{"compound": "the reaction CH3N(CH2)CHCHN(CH2)CH3* → CH3N(CH2)CHCHN(CH2)CH2* + H* on Ni-terminated δ-Ni2Si(100) (axes b < a < c)", "method": "r²SCAN+rVV10//rev-vdW-DF2", "remark": "not checked against measurements", "Δ_rE for separately adsorbed species [eV]": 0.55}
{"compound": "CH₃OH* → CH₃* + OH* on the N-terminated ε-TaN(101̄1) surface", "method": "optB88-vdW//rev-vdW-DF2", "remark": "not checked against measurements", "Δ_rE for separately adsorbed species [eV]": -2.19}
{"compound": "the reaction SiH4* → SiH3* + H* on Sc/Si-terminated ScSi(010) (axes c < a < b)", "method": "optB88-vdW//rev-vdW-DF2", "remark": "not checked against measurements", "Δ_rE for separately adsorbed species [eV]": -0.31}
{"compound": "hydroxylated α-cristobalite SiO₂(101) with 4.9 single silanols per nm²", "system": "reaction O-Sn(NMe2)3* + O → O-Sn(NMe2)2(NMeCH2)* + OH (hydrogen abstraction by a radical; following O-H* + Sn(NMe2)4 → O-Sn(NMe2)3* + HNMe2; the grafted Sn is bonded to one O of the surface), surface cell area 1.63 nm²", "method": "HSE06-D3(BJ)//r²SCAN+rVV10", "remark": "not checked against measurements", "energy change from the separated reactants to the separated products, at the energetically preferred site found [eV]": -0.55}